Simulation summary

## sapphire (Al2O3), F–Cl defect pair (F_O–Cl_O), charge -1, spin 1/2, about C1 symmetry, nucleus: O with 4 Al at 1.79 to 2.02 Å, 2.67 Å from the atom with the most spin
DFT-HSE06 results
remark: this charge is never the stable one
¹⁷O hyperfine coupling (A_xx + A_yy + A_zz)/3: -93.8 MHz
uniaxial hyperfine constant b of the oxygen-17 nucleus (A∥ = a + 2b): -10.7 MHz
quadrupolar coupling constant χ of oxygen-17: 2.52 MHz
asymmetry of the EFG tensor: 0.28
local spin population from Voronoi analysis: 0.079 electrons
l = 0 projected spin population in the atom's PAW sphere: 0.010 electrons

## monoclinic HfO2, vacancy–W defect pair (V_O–W_Hf), charge +1, spin 1/2, on the O site with 4 Hf at a mean 2.20 Å, about C1 symmetry, nucleus: O with 1 W at 1.94 Å and 2 Hf at 2.13 to 2.16 Å, 1.94 Å from the atom with the most spin
DFT-HSE06 results
¹⁷O hyperfine coupling (A_xx + A_yy + A_zz)/3: 1.69 MHz
uniaxial hyperfine constant b of the oxygen-17 nucleus (A∥ = a + 2b): -7.63 MHz
local spin population from Voronoi analysis: 0.052 electrons
l = 1 component of the spin population in the atom's PAW sphere: 0.017 electrons

## m-ZrO2, substitutional Mn on the Zr site (Mn_Zr), charge -2, spin 5/2, about C1 symmetry, nucleus: O with 2 Zr at 1.98 to 2.01 Å and 1 Mn at 2.24 Å, 2.24 Å from the atom with the most spin
PBEsol on HSE06 geometries results
¹⁷O hyperfine coupling (A_xx + A_yy + A_zz)/3: -7.05 MHz
uniaxial hyperfine constant b of the oxygen-17 nucleus (A∥ = a + 2b): -1.40 MHz
quadrupolar coupling constant χ of oxygen-17: 0.47 MHz
local spin population from Voronoi analysis: 0.053 electrons

## quartz (SiO2) [#154], S–F defect pair (S_O–F_O), charge 0, spin 1/2, about C1 symmetry, nucleus: O with 2 Si at 1.60 to 1.61 Å, 2.97 Å from the atom with the most spin
PBEsol on HSE06 geometries results
remark: this charge is never the stable one
¹⁷O hyperfine coupling (A_xx + A_yy + A_zz)/3: -55.3 MHz
uniaxial hyperfine constant b of the oxygen-17 nucleus (A∥ = a + 2b): -6.99 MHz
quadrupolar coupling constant χ of oxygen-17: -5.42 MHz
local spin population from Voronoi analysis: 0.084 electrons

## ZrHfO4 [#7], Y–F defect pair (Y_Zr–F_O), polar orthorhombic phase, Hf and Zr in alternate (001) planes, charge -1, spin 1/2, on the O site with 1 Hf and 2 Zr at a mean 2.11 Å, about C1 symmetry, nucleus: O with 2 Zr at 2.01 to 2.21 Å and 1 Hf at 2.08 Å, 2.21 Å from the atom with the most spin
r2SCAN on HSE06 geometries results
remark: this charge is never the stable one; in a test radical the isotropic part was over 25% off the all-electron value
¹⁷O hyperfine coupling (A_xx + A_yy + A_zz)/3: -8.15 MHz
uniaxial hyperfine constant b of the oxygen-17 nucleus (A∥ = a + 2b): -3.30 MHz

## cubic Y2O3 [Ia-3], N on O's site next to a vacancy of Y, charge +1, spin 1/2, on the Y site with 6 O at a mean 2.28 Å, about C1 symmetry, nucleus: O with 1 N at 1.36 Å and 3 Y at 2.43 to 2.74 Å, 1.36 Å from the atom with the most spin, mean of 2 alike
DFT-HSE06 results
¹⁷O hyperfine coupling (A_xx + A_yy + A_zz)/3: -16.6 MHz
uniaxial hyperfine constant b of the oxygen-17 nucleus (A∥ = a + 2b): -26.6 MHz
quadrupolar coupling constant χ of oxygen-17: -11.7 MHz
asymmetry of the EFG tensor: 0.27
local spin population from Voronoi analysis: 0.148 electrons
l = 0 projected spin population in the atom's PAW sphere: 0.003 electrons

## beta-Ga2O3, substitutional W on the Ga site (W_Ga), charge 0, spin 3/2, on the Ga site with 6 O at a mean 2.00 Å, about Cs symmetry, nucleus: O with 2 Ga at 1.82 Å and 1 W at 2.07 Å, 2.07 Å from the atom with the most spin
DD-PBE0 on HSE06 geometries results
¹⁷O hyperfine coupling (A_xx + A_yy + A_zz)/3: 1.40 MHz
uniaxial hyperfine constant b of the oxygen-17 nucleus (A∥ = a + 2b): -1.84 MHz
quadrupolar coupling constant χ of oxygen-17: 6.15 MHz
local spin population from Voronoi analysis: 0.112 electrons